Simulation summary

compound  space group  case  theory  result
SrYFeO4  #129  -  r²SCAN+U  formation energy -2.91 eV atom⁻¹
Li2CrAs2  #122  -  PBE  theoretical bandgap energy 0.00 eV
LuCuBeP2  P-3m1  no spin  r2SCAN  V/N 15.8 Å³ per atom
KAu2  #227  spin polarization neglected  r2SCAN  formation energy -0.33 eV atom⁻¹